LC-ωPBE-D3(BJ)/SMD//B3LYP-D4 run on neutral-water cleavage of the Si-Si bond in SiF3-SiF3, a cluster model for silicon, in the aqueous phase, microsolvated by 3 additional waters, in pure water, associative channel (remark: this method missed its lab check) finished: Gibbs energy barrier at 25 °C (largest rise from the reactants or any minimum reached first) = 71.1 kJ/mol, log10 of the Eyring rate per bond in s⁻¹ (25 °C, in pure water) = 0.3
ωB97M-V/SMD//B3LYP-D4 run on OH⁻-induced Si–O scission of Si(OH)3-OSi(NH2)3 (SiON cluster model) in water, 1 M etchant, 3 more waters treated explicitly, associative channel (remark: this method missed its lab check) finished: Gibbs energy barrier at 25 °C (largest rise from the reactants or any minimum reached first) = 56.2 kJ/mol, log10 of the Eyring rate per bond in s⁻¹ (25 °C, 1 mol/L of etchant) = 2.9, log10 of the second-order Eyring rate constant per bond in L mol⁻¹ s⁻¹ (25 °C, dilute limit) = 4.7
PBE0-D3(BJ)/SMD//B3LYP-D4 run on W–O bond scission in WO2(OH)-OWO2OH, a molecular model of WO3, via acidic hydrolysis with H3O⁺ in water, 1 M etchant, +4 explicit H2O, hydrolytic cleavage (remark: this method missed its lab check; the vibrations don't confirm a saddle; the metal has fewer neighbors than in many solids, so may react far more easily than its film; the metal may hold too few waters; ωB97M-V's barriers on metals are below measured ones; forms with a further bridge, which can be much lower, were left out) finished: Gibbs energy barrier at 25 °C (largest rise from the reactants or any minimum reached first) = 38.0 kJ/mol, log10 of the Eyring rate per bond in s⁻¹ (25 °C, 1 mol/L of etchant) = 6.1
ωB97M-V/C-PCM//B3LYP-D4 run on aqueous cleavage of the Si-As bond of SiF3-AsH2 (a cluster model of arsenic-doped silicon) by HF, 1 M etchant, 3 more waters treated explicitly, associative channel (remark: this method missed its lab check) finished: Gibbs energy barrier at 25 °C (largest rise from the reactants or any minimum reached first) = 59.1 kJ/mol, log10 of the Eyring rate per bond in s⁻¹ (25 °C, 1 mol/L of etchant) = 2.4